Task: estimate the LAK on r²SCAN geometries result for an O atom (bonded to 1 Ga and 3 Zn at 1.88 to 2.13 Å) in amorphous InGaZnO4 (cooled at 3 K/ps) (defect-free, quenched sample 8) (remark: such values missed their lab check; a learned potential made the glass).
Answer: nuclear quadrupole coupling constant C_Q of ¹⁷O 2.22 MHz

Task: estimate the HSE06 on r²SCAN geometries result for an O atom (bonded to 1 In and 2 Ga; 2.87 Å from the defect) at an O vacancy holding two H (charge 0; as two H on metals; the missing O was bonded to 2 In, 1 Ga and 1 Zn; nearest metals In at 2.1 Å, In at 2.1 Å, Ga at 2.3 Å, Zn at 2.8 Å and Ga at 3.3 Å) in amorphous In-Ga-Zn oxide (In:Ga:Zn = 3:1:2) (remark: such values missed their lab check; a learned potential made the glass; includes a lasting rearrangement of the glass).
Answer: nuclear quadrupole coupling constant C_Q of ¹⁷O 4.83 MHz

Task: estimate the r²SCAN with semicore states result for an O atom (bonded to 2 Ga at 1.76 to 1.80 Å) in amorphous indium gallium zinc oxide with an atomic ratio of In:Ga:Zn = 1:3:6 (defect-free quenched configuration #1) (remark: such values missed their lab check; a learned potential made the glass; the sign means little, as η is near 1).
Answer: nuclear quadrupole coupling constant C_Q of ¹⁷O -5.10 MHz

Task: estimate the LAK on r²SCAN geometries result for an O atom (bonded to 1 In and 2 Ga at 1.85 to 2.12 Å) in amorphous indium gallium zinc oxide with an atomic ratio of In:Ga:Zn = 3:1:1 (defect-free quenched configuration #3) (remark: such values missed their lab check; a learned potential made the glass).
Answer: nuclear quadrupole coupling constant C_Q of ¹⁷O 4.74 MHz

Task: estimate the r²SCAN result for an O atom (bonded to 3 Ga; 3.22 Å from the defect) at an O vacancy holding one H (charge -1; as H on metal; the missing O was bonded to 3 Ga; nearest metals Ga at 1.1 Å, Ga at 1.6 Å, Ga at 2.5 Å, Ga at 3.1 Å and Ga at 3.4 Å) in Ga₂O₃ in the amorphous state (remark: such values missed their lab check; a learned potential made the glass; metals trap two of the electrons, and in HSE06 such forms are almost never as stable as charge +1).
Answer: nuclear quadrupole coupling constant C_Q of ¹⁷O 5.94 MHz and asymmetry ηQ of the quadrupole coupling tensor 0.12

Task: estimate the LAK on r²SCAN geometries result for an O atom (bonded to 3 In and 1 Zn at 2.11 to 2.19 Å) in amorphous indium gallium zinc oxide with an atomic ratio of In:Ga:Zn = 4:1:1 (defect-free quenched configuration #1) (remark: such values missed their lab check; a learned potential made the glass; the sign means little, as η is near 1).
Answer: nuclear quadrupole coupling constant C_Q of ¹⁷O 1.71 MHz